{"formula": "aqueous-phase acidic hydrolysis of the silicon–nitrogen bond by H3O⁺ in silicon nitride modeled as the Si(NH2)3-NHSi(NH2)3 cluster", "case": "3 further explicit waters, etchant at 1 mol/L, a second alternative to the lowest path found, associative path", "xc": "LC-ωPBE-D3(BJ)/SMD//B3LYP-D4", "remark": "this method missed its lab check; ωB97M-V's Si-N barriers are far below those from measured etch rates", "Gibbs free energy barrier at 25 °C (largest rise from the reactants or any preceding minimum) [kJ/mol]": 68.1}
{"formula": "the aqueous cleavage of the Si-N bond of Si(NH2)3-NH2 (a cluster model of silicon nitride) by water (helped by acetic acid)", "case": "3 further explicit waters, etchant at 1 mol/L, an alternative to the lowest path found, associative path", "xc": "ωB97M-V/C-PCM//B3LYP-D4", "remark": "this method missed its lab check; ωB97M-V's Si-N barriers are far below those from measured etch rates", "Gibbs free energy barrier at 25 °C (largest rise from the reactants or any preceding minimum) [kJ/mol]": 47.9}
{"formula": "scission of the Si-N bond of Si(NH2)3-NHSi(OH)3 (a Si3N4 model cluster) by OH⁻ in aqueous solution", "case": "3 further explicit waters, etchant at 1 mol/L, an alternative to the lowest path found, associative path", "xc": "LC-ωPBE-D3(BJ)/SMD//B3LYP-D4", "remark": "this method missed its lab check; ωB97M-V's Si-N barriers are far below those from measured etch rates", "Gibbs free energy barrier at 25 °C (largest rise from the reactants or any preceding minimum) [kJ/mol]": 57.8}
{"formula": "the aqueous cleavage of the Si-N bond of Si(NH2)2(OH)-NHSiH3 (a cluster model of silicon nitride) by OH⁻", "case": "3 further explicit waters, etchant at 1 mol/L, associative path", "xc": "PBE0-D3(BJ)/SMD//B3LYP-D4", "remark": "this method missed its lab check; ωB97M-V's Si-N barriers are far below those from measured etch rates", "Gibbs free energy barrier at 25 °C (largest rise from the reactants or any preceding minimum) [kJ/mol]": 63.7, "log10 of the Eyring rate constant per bond (s⁻¹) at 25 °C and 1 M etchant": 1.6}